{"formula": "tetragonal Cd₄Se₅Sn", "sg": "I4/mmm", "xc": "PBEsol", "calculated VBM–CBM gap [eV]": 0.0}
{"formula": "wurtzite AlSb", "xc": "PBE+D3(BJ)", "calculated VBM–CBM gap [eV]": 1.0, "experimental value": "AlSb (zincblende, F-43m): band gap = 1.65 eV"}
{"formula": "trigonal Hf₄Si₆Ta₅Ti", "sg": "P3", "xc": "PET-OMAD-S (machine-learned potential)", "lowest Γ-point phonon frequency excluding acoustic modes (imaginary reported as negative) [1/cm]": 58.22}
{"formula": "TaWS4", "sg": "P-6m2", "xc": "rVV10", "ΔEf [eV per atom]": -1.0}
{"formula": "tetragonal HfMnO₆Sr₂", "sg": "P4/mmm", "case": "+3% strain applied along the [100] axis", "xc": "PBEsol", "remark": "not the ground state", "volume per atom [Å³/atom]": 13}
{"formula": "trigonal ordered Ti₀.₅Zr₀.₅S₂", "sg": "P3m1", "case": "+1.5% strain applied along the [112̄0] axis", "xc": "WC", "remark": "doubtful: the gap is so narrow that the bands may be inverted", "electron effective mass [m0]": 0.99}
{"formula": "AlN", "sg": "F-43m", "case": "+2.25% biaxial strain in the (111) plane", "xc": "PET-MAD-S 1.6 (machine-learned potential)", "strain energy per atom [meV/atom]": 15.31, "mean biaxial stress (tension positive) [GPa]": 10.11}
{"formula": "trigonal ordered In₀.₅Al₀.₅Sb", "sg": "P3m1", "case": "(0001)-plane biaxial strain: +1.2%", "xc": "PBE", "volume per atom [Å³/atom]": 34}